First-principles data

Q: What does DFT (PBEsol) give for ScKSe$_{2}$ (space group R3m)?
A: The calculated direct band gap is 1.673 eV.

Q: What does DFT (r2SCAN) give for Nb$_{4}$B$_{2}$SnTe (space group P$\bar{6}$m2) (remark: without LO-TO splitting)?
A: The ω$_{max}$(Γ) is 619 cm-1.